Computed values

Be2Zn3Te5 (R3m) by DFT-r2SCAN -> formation enthalpy -0.50 eV per atom
InAlGa₄Sc₂O₁₂ (C2), -1% uniaxial strain along [100] by DFT-r2SCAN -> longest Ga bond length in the first coordination shell 1.892 Å, average lateral strain 0.309 %
Sc-Pd-Ga-Sn compound Sc₃Pd₂GaSn₃ (P6̄) by DFT-HSE06 -> DOS within ~0.2 eV of E_F 0.350 states/eV per atom
calcium nickel oxide (Ca₃Ni₂O₆) (R3̄c) by MACE-MPA-0 (machine-learned potential) -> bulk elastic modulus 124 GPa
TaMoCo5Ni (P4/mmm) by r²SCAN+rVV10 -> magnetization M 0.23 μB per atom
Ti-Fe-Sn compound TiFeSn (P6₃/mmc) by PET-OMat-S (machine-learned potential) -> formation enthalpy -0.17 eV per atom
Be₄HgSSe₄ (R3m) by DFT-PBEsol -> m_e* 0.22 m₀
C12H4F4Cl2O2 (P-1), at 2 GPa by M06-SX -> theoretical energy band gap 2.42 eV
Nb3Au5 (P4/mmm) by SevenNet-0 (machine-learned potential) -> arithmetic mean of the Voigt and Reuss shear moduli 15.04 GPa, Hill Young's modulus E_H 43.87 GPa, elastic constant C11 175.5 GPa, elastic constant C12 172.6 GPa, elastic constant C13 167.4 GPa, elastic constant C33 225.0 GPa
Fe-Co-Ni compound Fe₃CoNi₈ (Cmmm) by r²SCAN+rVV10 (remark: doubtful: it includes the strain energy of another functional's geometry) -> formation enthalpy -0.13 eV per atom
PtHf₄Se₆Te₄ (P3m1) by r²SCAN+rVV10 -> a 3.837 Å, cell length c 31.56 Å, ρ 7.814 g/cm^3, avg. NN distance r_NN 2.695 Å
Cd₃Mg₃Se₄Te₂ (P3m1) by DFT-PBEsol -> cell volume per atom 29.3 Å³/atom
barium yttrium zirconium oxide (Ba₂YZrO₆) (C2/m), at 15 GPa by DFT-r2SCAN -> longest Zr bond length in the first coordination shell 2.050 Å, volume strain ε_V -9.531 %
indium bismuth antimonide (In₂BiSb) (P4̄m2) by PBEsol+D3 -> cell volume per atom 35.1 Å³/atom
V₂Cu₆S₄TeSe₃ (Cm) by DFT-r2SCAN -> theoretical lowest direct band-gap energy E_dir 1.042 eV
AuS₂Cl (C222₁), +0.5% uniaxial strain along [100] by HSE06+D3 -> theoretical lowest direct band-gap energy E_dir 1.903 eV, 50th-percentile optical transition energy 3.231 eV, strain-induced change in total energy 0.197 meV atom⁻¹, longitudinal stress in uniaxial tension (+) or compression (−) 0.527 GPa
palladium fluoride (PdF₃) (R3̄c), +1.2% biaxial strain in the (10-10) plane by DFT-PBEsol -> DOS within ~0.2 eV of E_F 0.713 states/eV per atom, strain-induced change in total energy 0.437 meV atom⁻¹, average in-plane stress (tensile positive) 0.873 GPa
NbZrCoSi2 (C2/m) by PET-OMat-S (machine-learned potential) -> lowest q = 0 optical phonon frequency ν_opt (minus sign if imaginary) 126.3 cm-1
Ti3Sn (Cmcm), at 12 GPa by revTPSS -> DOS within ~0.2 eV of E_F 0.826 states/eV per atom
gold germanide (Au₃Ge) (I4/mmm) by DFT-r2SCAN -> cell volume per atom 17.7 Å³/atom
silver sodium chloride (AgNa₂Cl₃) (P3̄m1) by DFT-PBEsol -> bulk elastic modulus 34 GPa
vanadium molybdenum nitride (VMo₅N₃) (P3m1) by mBEEF -> DOS within ~0.2 eV of E_F 0.612 states/eV per atom
Mg-Pd-Cd compound MgPd₅Cd₂ (I4/mmm) by PBEsol+DMFT -> highest long-lived on-site d-electron moment in the paramagnetic (PM) phase 0.011 μ_B, largest instantaneous d-shell magnetic moment 0.516 μ_B, quasiparticle mass renormalization 1.004
magnesium aluminum selenide (MgAl₂Se₄) (P4̄2m), P222 order by DFT-HSE06 -> cell length c 5.454 Å, ρ 3.700 g/cm^3, avg. NN distance r_NN 2.431 Å
lanthanum manganese platinum germanide (LaMnPtGe₂) (I4̄m2), -2% biaxial strain in the (001) plane by DFT-r2SCAN -> magnetization M 0.00 μB per atom
CaLa3Te4 (Cmmm) by AM05 -> DOS within ~0.2 eV of E_F 0.577 states/eV per atom
1T-TaS₂ (P3̄m1), +2% uniaxial strain along [11-20], other dimensions held by r²SCAN+D3(BJ) -> avg. NN distance r_NN 2.466 Å, shortest Ta–X distance (X in the first shell) 2.466 Å, longest Ta bond length in the first coordination shell 2.475 Å
Nb-Ti-Mo compound Nb₂TiMo (P4/mmm), -0.5% uniaxial strain along [001] by DFT-r2SCAN -> a 3.218 Å, cell length c 6.594 Å, ρ 8.014 g/cm^3, avg. NN distance r_NN 2.786 Å, shortest Ti–X distance (X in the first shell) 2.861 Å, longest Ti bond length in the first coordination shell 3.297 Å
AlAu₃SbP (P2₁/m) by DFT-HSE06 -> theoretical energy band gap 0.00 eV
LaSr₂O₃F (P4/nmm) by DFT-PBEsol -> cell volume per atom 18.9 Å³/atom
Ti-Nb-Sn compound TiNb₂Sn (P4₂/mmc) by AM05 (remark: doubtful: it includes the strain energy of another functional's geometry) -> formation enthalpy -0.25 eV per atom
copper indium aluminum oxide (Cu₂InAlO₄) (P2/m), at 4.5 GPa by DFT-PBEsol (remark: without LO-TO splitting) -> highest-frequency Γ mode without LO–TO splitting 726 cm-1